deposition of molybdenum on Mo(111) by thermal ALD cycles of MoO2(CH3COCHCOCH3)2/N2H4, doses: 10 Pa for 2 s then 100 Pa for 10 s, with 5 s purges, acac: acetylacetonate; a mean-field microkinetic model on optB88-vdW//rev-vdW-DF2 (worse than guessing on published processes) (remark: this model missed its lab check; the precursor already loosens a ligand as it lands; the model has no sink for the precursor's carbon, so any that stays limits growth; saturation is unsure, as dense layers rebuild the surface; no growth of Mo, with solid Mo2C favoured; that may be false, as this functional puts deposition too far uphill); net GPC (Mo, 300 °C): 0.00 atoms/nm²; net GPC (Mo, 400 °C): 0.00 atoms/nm²
4H-silicon carbide, vanadium-on-silicon substitution next to carbon on the silicon site, 4H polytype, charge 0, C1 symmetry, local vibrational mode: the highest of 6, mostly of atoms other than the defect's C, in a phonon gap; r²SCAN (remark: its lab check passed, but had no case like this); Δω_harm (¹²C→¹³C at defect C): -1.6 cm^-1; ¹²C→¹³C isotope shift of the harmonic frequency for one C atom 1.67 Å from the defect's C: -6.6 cm^-1
H-terminated Ge(100)-(2×1) (one H per dimer atom), O atom (in Cl2MoO2; bonded to Mo) of reacted MoO2Cl2 (inserted into a surface Ge-Ge bond), coverage 0.78 per nm²; PBEsol ΔSCF on r2SCAN+rVV10 geometries (remark: its lab check passed, but had no case like this; other products may be lower; less sure, as electrons probably drifted into a level that the hole pulls down); O 1s core-level binding energy (CLBE, from the surface's pre-adsorption vacuum level, aligned to one measured peak): 535.60 eV
the reaction Ir(C2H4)2(Cp)* → Ir(C2H4)2* + (Cp)* on Ir(111) precovered with 5.6 CO per nm², 1.61 nm² cell; harmonic transition-state theory on rev-vdW-DF2 (remark: this method missed its lab check on clean surfaces' barriers; any barrier to entering the layer is left out; DFT didn't follow the whole path; may be too fast, as any rise to the separated fragments isn't counted); log10 of the reactive sticking probability at 300 °C, assuming no blocking by the layer: -5.5